Computed values

Within optB88-vdW, the (100) Ga5PAs2Sb2 surface (I-4m2) (4.1 Å slab) is found to have a calculated energy gap of 0.79 eV.
Within optB88-vdW, the (110) Cu4Pd5W surface (P4/mmm) (7.9 Å slab) is found to have a calculated energy gap of 0.00 eV.
Within DFT-HSE06, the (100) AlIn2As2Sb surface (I-4m2) (10.8 Å slab) is found to have a calculated energy gap of 1.05 eV.
Within HISS, the (100) surface of LaNiRuGe2 (I-4m2) (8.1 Å film) is found to have a calculated energy gap of 0.00 eV.